Computed values

Compound & Space group & Theory & Volume per atom [Å^3/atom] \\
\hline
Mg3SeS2 & Cc & DFT-HSE06 & 23.9 \\
Rb$_2$Zr$_3$Te$_6$ & C2/m & r2SCAN+rVV10 & 34.6 \\
BaAu$_4$Bi$_{12}$ & Im$\bar{3}$ & r2SCAN+rVV10 & 30.9 \\
Hg5Cd3 & C2/m & r2SCAN+rVV10 & 23.1 \\